Computed values

With band alignment (HSE06, as a correction to r2SCAN+rVV10), we obtain for the (001) surface of Na2SrTeI2 (P4/nmm) a lowest carrier injection barrier from InP calculated with the HSE06 hybrid functional of -0.61 eV, a VBO for holes coming from InP (HSE06, most stable face) of -0.61 eV and a HSE06 conduction band offset relative to InP for the most stable surface of 1.74 eV.
Calculations on a NaAgSc2O4(10-10) slab (P63/mmc) with band alignment (HSE06, as a correction to r2SCAN+rVV10) yield a lowest carrier injection barrier from InP calculated with the HSE06 hybrid functional of 0.66 eV, a VBO for holes coming from InP (HSE06, most stable face) of 0.66 eV and a HSE06 conduction band offset relative to InP for the most stable surface of 2.13 eV.